The (110) surface of VNiSi (space group F-43m) (9.7 Å film) was studied in DFT-PBE (remark: doubtful), where its density of states within about 0.2 eV of the Fermi level equals 0.786 states/eV per atom.